DFT results

r2SCAN meta-GGA run on SrFePdAl5 (Imm2) finished: bulk modulus B_0 = 74 GPa